TaSn$_3$S$_8$ in P$\bar{3}$m1, no. 164, -0.5% biaxial strain in the (0001) plane
functional: rev-vdW-DF2
density of states within about 0.4 eV of the Fermi level: 0.192 states/eV per atom
energy relative to the unstrained cell: 0.576 meV/atom
mean in-plane stress, positive in tension: -0.802 GPa